LiBaPuS3 [Cmcm] / r²SCAN shifted to the HSE06 gap / E_onset (direct absorption, α = 10/μm) 3.83 eV